{"formula": "SnAs2S2", "sg": "R-3m, #166", "xc": "r2SCAN, with independent particles", "k_film(193 nm)": 2.55, "optical constant n of the film at a wavelength of 193 nm": 1.62}